DFT results

Q: What does r2SCAN give for AuGaNI [R3m] (remark: doubtful)?
A: The mean magnitude of the group velocity on the Fermi surface is 6.948 10⁵ m/s.

Task: estimate the PBEsol result for ordered Ga1.5Al0.5O3 [#146] (+3.6% uniaxial strain parallel to [11-20]).
Answer: E_strained − E_unstrained 11.06 meV/atom and σ (uniaxial, tension positive) 10.67 GPa

Task: estimate the PBEsol result for scandium [#166] (ε_biax = +1% in the (0001) plane).
Answer: lattice parameter a 3.288 Å, length of lattice vector c 23.00 Å, ρ 3.120 g/cm³, average nearest-neighbor distance 3.169 Å, minimum distance from Sc to its nearest neighbors 3.156 Å and distance from scandium to the furthest atom in its first coordination sphere 3.288 Å
In experiments on unstrained Sc (P63/mmc), the density is 3 g/cm³ (298 K).

Task: estimate the r2SCAN result for WTiO4 [Pmn21] (+2% biaxial strain in the (001) plane).
Answer: atomic volume 11.0 Å³ per atom